Crystal, Space group, Functional, Mean electron mass [electron masses]
FeYO3, C2/m, r2SCAN+U, 15.00